Calculations on a neutral vacant Mg site in hexagonal Al3B8Mg in P6/mmm, no. 191 (cell size N_atoms = 48) with DFT (PBE) yield a mean outward NN displacement Δr around the defect of 0.006 angstrom and a maximum change in position of a host atom of 0.048 angstrom.

With DFT (r2SCAN), we obtain for the cubic AgCs2F6Y (110) surface in Fm-3m, no. 225 (thickness t = 6.6 Å) a calculated bandgap of 3.64 eV.